monoclinic HfO2, Hf_{i} center, net spin 0 μB at charge +2 and 1 μB at charge +1; r2SCAN (remark: a lower electronic state was found; from an extrapolated curve; such barriers missed their lab check, and real ones can be far lower); classical capture barrier from the configuration-coordinate curves (electron capture at charge +2) 0.05 eV
single layer of SnS-type GeSe, at +4% strain along the armchair axis with the other axis held, relaxed from a polar start; HSE06 on r2SCAN+rVV10 geometries (remark: not checked against measurements); valence band maximum relative to the vacuum above (at 0.76 of the way from Γ to X) -5.412 eV; conduction band minimum relative to the vacuum above (at 0.75 of the way from Γ to Y) -3.202 eV
MoO2(C2H5)I* dissociation to MoO2(C2H4)I* + H* at the (110) surface of molybdenum; optB88-vdW//rev-vdW-DF2 (remark: the same calculation in rev-vdW-DF2 missed its lab check); activation barrier from the adsorbed reactant 0.70 eV
amorphous In-Zn-O with In:Zn = 1:2, O atom (bonded to 2 In and 2 Zn; 2.49 Å from the defect) at an O vacancy holding two H (charge 0; as two H on metals; the missing O was bonded to 4 In; nearest metals In at 2.3 Å, In at 2.6 Å, In at 2.6 Å, In at 2.8 Å and Zn at 3.0 Å); LAK on r2SCAN geometries (remark: such values missed their lab check; a learned potential made the glass); quadrupole coupling C_Q of ¹⁷O 2.74 MHz